Computed values

compound  space group  system  functional  remark  result
O7 S1 Te2  Pmn21, No. 31  substitutional Sb impurity at the Te site (Sb_Te)  r²SCAN+rVV10 with HSE06 band edges  further charges may be stable; The perfect crystal gains by a distortion that a defect or a carrier set off in another calculation, so it is probably unstable at 0 K, and these numbers are for the undistorted form  (+/−) defect level above the top of the valence band 1.56 eV; (+/−) defect level below the bottom of the conduction band 2.89 eV
chalcostibite copper antimony disulfide  -  Sb self-interstitial (Sb_i)  r²SCAN+rVV10 with HSE06 band edges  further charges may be stable  (3+/+) defect level above the top of the valence band 0.62 eV; (3+/+) defect level below the bottom of the conduction band 1.00 eV; (+/−) defect level above the top of the valence band 0.92 eV; (+/−) defect level below the bottom of the conduction band 0.69 eV